## HfZrO4 [R-3m]
WC results
calculated smallest direct gap: 3.648 eV